First-principles data

A surface Ru atom (bonded to 9 Ru, and to Cl of the adsorbate; 1.2 Å below the adsorbate-free surface's top heavy atom; one of 3 alike) beside reacted MoOCl4 (split into Cl3MoO (on O and Ru) and Cl (on Ru)) on Ru(0001) with a quarter monolayer of atomic oxygen adsorbed at hcp hollows in a (2×2) arrangement (θ = 0.99 nm⁻²) was studied in r2SCAN+rVV10 (remark: other products may be lower), where its shortest bond length Ru-Ru equals 2.57 Å, its longest bond length Ru-Ru equals 2.72 Å and its bond length Ru-Cl (to the adsorbate) equals 2.43 Å.